Ca₂Pd₆Ge₃ (space group P6̄2m, no. 189), (101̄0) facet, film 6.3 angstroms in thickness by SOGGA => electronic density of states near the Fermi level (within about 0.2 eV) 0.499 states/eV per atom
CoNiGe₂ (space group Pmn2₁, no. 31), (010) facet, film 10.6 angstroms in thickness by r2SCAN => electronic density of states near the Fermi level (within about 0.2 eV) 0.729 states/eV per atom
PdPt₂Sb₂ (space group R3̄m, no. 166), (112̄0) facet, film 8.0 angstroms in thickness by PBEsol => electronic density of states near the Fermi level (within about 0.2 eV) 0.515 states/eV per atom
CoPdSi (space group P4/nmm, no. 129) by BEEF-vdW => electronic density of states near the Fermi level (within about 0.2 eV) 0.743 states/eV per atom
Nb₂Se₃ (space group P3m1, no. 156), ultrathin sheet, thickness of 3 layers by optB88-vdW => electronic density of states near the Fermi level (within about 0.2 eV) 0.501 states/eV per atom
VNiGe (space group Pnma), (010) surface, 7.2 Å film by HSE06 => electronic density of states near the Fermi level (within about 0.2 eV) 0.304 states/eV per atom, degree of spin polarisation around E_F 18.80 %, highest spin moment of any atom 2.374 μ_B
nickel selenide (NiSe) (space group P3̄m1, no. 164) by r2SCAN => electronic density of states near the Fermi level (within about 0.2 eV) 0.836 states/eV per atom, average Fermi velocity 3.686 10⁵ m/s
TaPt₂ (space group Immm, no. 71) by HSE06 => electronic density of states near the Fermi level (within about 0.2 eV) 0.422 states/eV per atom, average Fermi velocity 7.401 10⁵ m/s
ScAu₅ (space group P6̄2m, no. 189), (101̄0) facet, film 17.3 angstroms in thickness by WC => electronic density of states near the Fermi level (within about 0.2 eV) 0.487 states/eV per atom
Ga₈Sn (space group I4/mmm, no. 139), (100) facet, film 8.7 angstroms in thickness by r2SCAN => electronic density of states near the Fermi level (within about 0.2 eV) 0.351 states/eV per atom
MnCoZn₂ (space group I4/mmm, no. 139) by r2SCAN => electronic density of states near the Fermi level (within about 0.2 eV) 0.284 states/eV per atom, average Fermi velocity 6.909 10⁵ m/s, degree of spin polarisation around E_F -8.31 %, highest spin moment of any atom 3.665 μ_B
NbMo₄SSe₉ (space group Cm, no. 8), ultrathin sheet, 1-layer slab by LDA => electronic density of states near the Fermi level (within about 0.2 eV) 0.451 states/eV per atom